Simulation summary

| Compound | Symmetry | Theory | Remark | Highest Γ-point phonon frequency [cm^-1] |
|---|---|---|---|---|
| VHfS3Se | P3m1 | r²SCAN+rVV10 | without LO-TO splitting | 348 |